DFT results

| Compound | Space group | Case | Method | Workfunction [eV] |
|---|---|---|---|---|
| Zr₃Pt₂AuAl₃ | P6̄2m | (101̄0) surface plane, 11.8 Å thick | PBEsol | 3.78 |
| ScIrSn | P-62m | (10-10) surface, 19.5 Å film | vdW-DF-cx | 3.79 |
| Sr6SiSn2 | P-62m | (10-10) surface, 14.9 Å film | r²SCAN | 2.23 |
| La₃RhNi₂Sn₃ | - | (101̄0) thin film, roughly 13 angstroms thick, using the ordered phase's crystallographic axes, outermost lanthanum atoms replaced by yttrium | PBEsol | 3.29 |